{"formula": "MgY6Zn2", "sg": "Immm, #71", "xc": "r²SCAN", "N(EF) [per eV per atom]": 0.87}
{"formula": "GaRh3Si4Y2", "sg": "P-4m2, #115", "xc": "r²SCAN", "N(EF) [per eV per atom]": 0.40}
{"formula": "Al24Pt9Sc4", "sg": "P-1, #2", "xc": "r²SCAN", "N(EF) [per eV per atom]": 0.21}
{"formula": "BPt3", "sg": "Imm2, #44", "xc": "r²SCAN", "N(EF) [per eV per atom]": 0.41}
{"formula": "Co4CrNi", "sg": "P4/mmm, #123", "xc": "r²SCAN", "N(EF) [per eV per atom]": 0.90}
{"formula": "AsCuLaO", "sg": "P4/nmm, #129", "xc": "r²SCAN", "N(EF) [per eV per atom]": 0.38}
{"formula": "FeIn3Y2", "sg": "P63/mmc, #194", "xc": "r²SCAN", "N(EF) [per eV per atom]": 0.56}
{"formula": "Zr4CoSn", "sg": "P4/mcc", "xc": "r²SCAN", "N(EF) [per eV per atom]": 0.87}
{"formula": "Ge3Pt6Sr2", "sg": "P-62m, #189", "xc": "r²SCAN", "N(EF) [per eV per atom]": 0.40}
{"formula": "IrPd4Pt4", "sg": "I4/mmm", "xc": "r²SCAN", "N(EF) [per eV per atom]": 1.39}
{"formula": "AsC2SnV4", "sg": "P-6m2, #187", "xc": "r²SCAN", "N(EF) [per eV per atom]": 0.52}
{"formula": "CsRbPo4", "sg": "P4/mmm", "xc": "r2SCAN+rVV10", "N(EF) [per eV per atom]": 0.31}